Computed values

We ran r²SCAN on Ag2 F6 Ge1 (No. 14) (remark: without LO-TO splitting) and found that its top zone-centre optical mode is 609 cm-1.

We ran r²SCAN on MgAl10O16 (R3m) (remark: without LO-TO splitting) and found that its top zone-centre optical mode is 894 cm-1.

We ran r²SCAN on IrTaO4 (I41md) (remark: without LO-TO splitting) and found that its top zone-centre optical mode is 842 cm-1.

We ran r²SCAN on Cu1 Mg31 O32 (No. 221) (remark: has imaginary modes; without LO-TO splitting) and found that its top zone-centre optical mode is 632 cm-1.

We ran r²SCAN on Al5O3N3 (Pmm2) (remark: without LO-TO splitting) and found that its top zone-centre optical mode is 1026 cm-1.

We ran r²SCAN on zeta-Mn2N (Pbcn) (remark: without LO-TO splitting) and found that its top zone-centre optical mode is 565 cm-1.

We ran r²SCAN on Ba1 O6 Sr1 W1 Zn1 (No. 216) (remark: has imaginary modes; without LO-TO splitting) and found that its top zone-centre optical mode is 840 cm-1.

We ran r²SCAN on Ca3 Li1 O6 Os1 (No. 167) (remark: without LO-TO splitting) and found that its top zone-centre optical mode is 744 cm-1.

We ran r²SCAN on Ag2 Al1 Cr2 S6 (No. 12) (remark: without LO-TO splitting) and found that its top zone-centre optical mode is 414 cm-1.

We ran r²SCAN on cubic pyrochlore Ca2Nb2O7 (remark: has imaginary modes; without LO-TO splitting) and found that its top zone-centre optical mode is 878 cm-1.

We ran r²SCAN on HgZnO2 (I-42d) (remark: has imaginary modes; without LO-TO splitting) and found that its top zone-centre optical mode is 531 cm-1.

When farringtonite-type Co3(PO4)2 (P21/c) is calculated with r2SCAN+U (remark: without LO-TO splitting), the top zone-centre optical mode is 1113 cm-1.